First-principles data

formula; system; method; remark; result
substrate-free film of 6 cation layers cut parallel to (10-10) from a wurtzite-type ZnO crystal (P63mc); 2×1 supercell, 3 HF adsorbed on each surface per 34 Å² cell; r2SCAN+rVV10; not checked against measurements; "surface energy (mean of both faces, relative to the crystal and free HF at 0 K) -0.76 J/m²; energy relative to the bulk wurtzite (P63mc) phase and free HF at 0 K -131.9 meV per cation; energy change from the bare film (per HF taken up, negative if favorable) -1.431 eV"
a-InZnO (In:Zn = 1:3); "O atom (neighbours Zn at 2.03 Å (which has 4 O), In at 2.11 Å (5 O), Zn at 2.12 Å (4 O), Zn at 2.18 Å (5 O); 2.48 Å from the defect) at interstitial H (charge 0; as H on metal; nearest metals Zn at 1.9 Å, Zn at 2.2 Å, Zn at 2.7 Å, Zn at 2.7 Å and Zn at 2.9 Å)"; r2SCAN; "a learned potential made the glass; this form is never the stable one in HSE06"; "net s spin on the atom (in its PAW sphere) 0.003 electrons; net p spin on the atom (in its PAW sphere) 0.062 electrons"
zinc-blende indium(III) phosphide; Au_i, chemical potentials referenced to the elemental phases; HSE06; "a lower state may be missing; not checked against measurements"; "formation energy with Fermi level in mid gap 1.77 eV; most stable charge with Fermi level in mid gap 1 e; formation energy with Fermi level at valence band top (charge +1) 1.06 eV"
bare amorphous InGaZnO4; "surface Zn atom (bonded to 3 O, and to O of the adsorbate; 1.6 Å below the adsorbate-free surface's top heavy atom) beside intact adsorbed H2O, coverage 0.86 per nm²"; HSE06 ΔSCF on r2SCAN+rVV10 geometries; "its lab check passed, but had no case like this; one small patch, and a learned potential made the glass; at best metastable, as a reacted form is lower"; core-level Zn 2p3/2 binding-energy shift (relative to the substrate's own line) 0.45 eV